DFT results

V5CN4 in P-6m2 / r2SCAN / bulk modulus B 342 GPa
B2CN in Pmma / r2SCAN / bulk modulus B 341 GPa
Si7As5 in P2/m / r2SCAN / bulk modulus B 34 GPa
ordered In0.75Al0.25As in P-43m / r²SCAN+rVV10 / bulk modulus B 64 GPa
eta-Hf3N2 in R-3m / r2SCAN / bulk modulus B 223 GPa
TlBiO2 (thallium bismuth oxide) in I-4 / r2SCAN / bulk modulus B 18 GPa
CdInTe2 (cadmium indium telluride) in R-3m / r2SCAN / bulk modulus B 51 GPa
BaW6Te6 in P-6 / r²SCAN+rVV10 / bulk modulus B 42 GPa
V-W-Re compound V3WRe in I4mm / r2SCAN / bulk modulus B 262 GPa
Ca-Mg-Pd compound Ca3MgPd3 in Cmcm / PBEsol / bulk modulus B 58 GPa
RbTlAl2O4 in Pbca / r2SCAN / bulk modulus B 79 GPa
(PH4)Br·3HF in R3 / r²SCAN+rVV10 / bulk modulus B 13 GPa
spinel cadmium aluminum sulfide in Fd-3m / r2SCAN / bulk modulus B 88 GPa; vs experiment: CdAl2S4 (tetragonal, I-4): bulk modulus 44.6 GPa
ordered Mg0.75Zn0.25Sb in P21 / r²SCAN+rVV10 / bulk modulus B 45 GPa
Li2In4AlAs3Se4 in I-4m2 / r²SCAN+rVV10 / bulk modulus B 46 GPa
Cd-In-Sn compound Cd2InSn in P4/mmm / r2SCAN / bulk modulus B 50 GPa
NaCuIn2Te4 (sodium copper indium telluride) in I-42m / r2SCAN / bulk modulus B 36 GPa
ScW2C3 (scandium tungsten carbide) in P63/mcm / r2SCAN / bulk modulus B 319 GPa
VMnCo4Ge2 in I41/amd / r2SCAN / bulk modulus B 209 GPa
Hf-Mn-Co compound Hf2Mn3Co in P4332 / r2SCAN / bulk modulus B 121 GPa
Nb4CP3 in P63/mmc / PBEsol / bulk modulus B 220 GPa
YSiTe3 in R-3 / r²SCAN+rVV10 / bulk modulus B 23 GPa
Ga4BiSb3 (gallium bismuth antimonide) in I-42m / r2SCAN / bulk modulus B 50 GPa
Be2Al2CSeS2 in P-4m2 / r2SCAN / bulk modulus B 105 GPa